## clean (10-10) surface of AlN, surface N atom (bonded to 3 Al, and to Mg of the adsorbate; 0.1 Å above the adsorbate-free surface's top heavy atom; one of 2 alike) beside intact adsorbed MgCp2, adsorbed at an areal density of 1.08/nm²
r2SCAN ΔSCF on r2SCAN+rVV10 geometries results
remark: its lab check passed, but had no case like this; partly dissociated, with a bond stretched by over 18%
nitrogen 1s ionisation energy referred to the adsorbate-free surface's vacuum level after calibration against a single measured line: 400.81 eV
N 1s CLS relative to the substrate component: -0.30 eV
initial-state N 1s chemical shift referenced to the substrate signal: -0.29 eV
relaxation contribution to the N 1s chemical shift with respect to the substrate peak: -0.01 eV